DFT results

At the PBEsol level, WGeSi (space group Amm2, orthorhombic) shows a unit cell dimension a of 3.253 Å, a unit cell dimension b of 6.516 Å and a lattice constant c of 16.00 Å.
At the PBEsol level, Pb2CGe (space group P-4m2, tetragonal) shows a unit cell dimension a of 3.986 Å and a lattice constant c of 6.226 Å.
At the PBEsol level, a substitutional Pt impurity at the Fe site in cadmium ferrite (space group I4_1/amd, tetragonal) (1 in 8) shows a unit cell dimension a of 6.094 Å and a change in cell volume per atom of 1.780 %.
At the PBEsol level, Al3As2Bi (space group I-4m2, tetragonal) shows a unit cell dimension a of 4.167 Å, a lattice constant c of 17.68 Å, a density of 4.758 g/cm³, a mean distance to the closest neighbouring atom of 2.523 Å and a closest atom–atom distance of 2.490 Å.
According to PBEsol, Li substituting for Zn in ScZnAlO4 (space group R3m) (under -3% of biaxial strain in the (0001) plane (on the ordered crystal's own axes), 1 in 4) has a unit cell dimension a of 3.118 Å, a lattice constant c of 25.75 Å, an average distance from the dopant site to its 4 nearest neighbors of 1.948 Å and a change in cell volume per atom of -0.450 %.
According to r²SCAN, a substitutional Cd impurity at the Sn site (site 4 of 4) in Ag5CuSn2 (space group Pm, monoclinic) (25% Cd) has a unit cell dimension a of 7.811 Å, a unit cell dimension b of 4.723 Å, a lattice constant c of 7.824 Å, an average distance from the dopant site to its 12 nearest neighbors of 2.940 Å and a change in cell volume per atom of -1.337 %.
At the PBEsol level, a substitutional Sn impurity at the Al site in GaAlO3 (space group R3c, rhombohedral) (1 in 8) shows a unit cell dimension a of 4.962 Å, a lattice constant c of 13.37 Å, an average distance from the dopant site to its 6 nearest neighbors of 2.103 Å and a change in cell volume per atom of 4.255 %.
According to PBE, Fe3Ni20B6 (space group Fm-3m, cubic) has a unit cell dimension a of 10.47 Å. In the lab, it shows a = 10.501 Å (Cr23C6 type).
According to PBEsol, Pb4SnSe5 (space group R-3m, rhombohedral) has a unit cell dimension a of 4.292 Å and a lattice constant c of 52.58 Å.
At the PBEsol level, a substitutional As impurity at the Si site in La3Si2 (space group P4/mbm, tetragonal) (1 in 12) shows a unit cell dimension a of 7.840 Å, a lattice constant c of 4.351 Å, a ⟨d_NN⟩ at the dopant site of 2.667 Å and a change in cell volume per atom of -0.123 %.
At the PBE level, CuAu-type NiPt shows a unit cell dimension a of 2.721 Å, a lattice constant c of 3.623 Å, a density of 15.70 g/cm³, a mean distance to the closest neighbouring atom of 2.643 Å and a closest atom–atom distance of 2.643 Å.
According to r²SCAN, K substituting for Rb in RbCdScN2 (space group Pmm2) (1 in 6) has a unit cell dimension a of 4.011 Å, a unit cell dimension b of 4.012 Å, a lattice constant c of 6.598 Å, an average distance from the dopant site to its 6 nearest neighbors of 3.119 Å and a change in cell volume per atom of -0.735 %.